Calculated properties

Formula & Symmetry & System & Theory & Remark & Result \\
\hline
trigonal HgZn$_7$S$_4$Te$_4$ & P3m1 & Va$_\text{Zn}$[0] (site 4 of 7), periodic cell with 48 atoms & HSE03 & doubtful: the run may have ended in a false, metastable or unconverged electronic or spin state & total magnetic moment per cell 0.000 Bohr magnetons; maximum local spin moment 0.000 Bohr magnetons \\
rhombohedral perovskite potassium niobium oxide & - & As$_\text{O}$, 1 in every 21 substituted & r2SCAN & - & total magnetic moment per cell 1 Bohr magnetons; maximum local spin moment 0.450 Bohr magnetons \\
Cs2NaInH6 & Fm-3m & neutral Cs vacancy, 40-atom cell & r2SCAN & doubtful & total magnetic moment per cell 0.246 Bohr magnetons; maximum local spin moment 0.005 Bohr magnetons \\
triclinic Hg$_3$As$_2$Cl$_2$ & P-1 & Va$_\text{Cl}$[0], periodic cell with 35 atoms & r2SCAN+D4 & - & total magnetic moment per cell 1 Bohr magnetons; maximum local spin moment 0.409 Bohr magnetons \\
WMo2Se2Te4 & P-6m2 & Bi substituting for Te (site 2 of 2), 1 in 16 & r2SCAN & doubtful: the moment doesn't fit the electron count, so bands are partly filled on this k-mesh & total magnetic moment per cell 0.750 Bohr magnetons; maximum local spin moment 0.128 Bohr magnetons \\
hexagonal Cs$_3$PoSe & P-6 & Sb$_\text{Po}$ (site 2 of 2), 1 in every 6 substituted & r2SCAN+D3(BJ) & - & total magnetic moment per cell 1 Bohr magnetons; maximum local spin moment 0.706 Bohr magnetons \\
rhombohedral Y$_6$VO$_{12}$ & R-3 & Cu$_\text{i}$[0], periodic cell with 38 atoms & HSE06 & - & total magnetic moment per cell 1 Bohr magnetons; maximum local spin moment 0.719 Bohr magnetons \\
orthorhombic YInZnS$_3$ & Cmcm & Y$_\text{Zn}$[0], periodic cell with 36 atoms & PBEsol & doubtful: two programs disagree under PBEsol & total magnetic moment per cell 0.998 Bohr magnetons \\
B5SbAs4 & R3m & neutral As vacancy (site 2 of 4), 30-atom cell & PBEsol & doubtful: the moment doesn't fit the electron count, so bands are partly filled on this k-mesh & total magnetic moment per cell 0.625 Bohr magnetons; maximum local spin moment 0.083 Bohr magnetons \\
K3VO8 & I-42m & Ti substituting for V, 1 in 4 & r2SCAN+rVV10 & - & total magnetic moment per cell 1 Bohr magnetons; maximum local spin moment 0.117 Bohr magnetons \\
CuMoO4-III & P-1 & Ru substituting for Mo, 1 in 4 & r2SCAN+rVV10 & not the ground state; doubtful: the run may have ended in a false, metastable or unconverged electronic or spin state & total magnetic moment per cell 5.926 Bohr magnetons; maximum local spin moment 0.937 Bohr magnetons \\
cubic nickel(II) orthosilicate & Fd-3m & Sn$_\text{Ni}$, 1 in every 8 substituted & PBEsol+SOC & doubtful: the moment doesn't fit the electron count, so bands are partly filled on this k-mesh & total magnetic moment per cell 13.55 Bohr magnetons; maximum local spin moment 1.543 Bohr magnetons; maximum magnitude of the site-projected orbital moment 0.155 Bohr magnetons \\
2H-copper(I) aluminate & - & Fe$_\text{Cu}$, 1 in every 8 substituted & r2SCAN+rVV10 & - & total magnetic moment per cell 3 Bohr magnetons; maximum local spin moment 2.789 Bohr magnetons \\
Ga8TeSe4S3 & P3m1 & Sn substituting for Ga (site 1 of 8), 1 in 24 & rVV10 & doubtful & total magnetic moment per cell 0.247 Bohr magnetons; maximum local spin moment 0.042 Bohr magnetons \\
cubic monocalcium silicate perovskite & - & Re$_\text{Ca}$, 1 in every 7 substituted & PBEsol & - & total magnetic moment per cell 5 Bohr magnetons \\
rhombohedral Mg$_3$MoO$_6$ & R-3 & Ta$_\text{Mo}$ (site 1 of 2), 1 in every 4 substituted & r2SCAN & - & total magnetic moment per cell 1 Bohr magnetons; maximum local spin moment 0.079 Bohr magnetons \\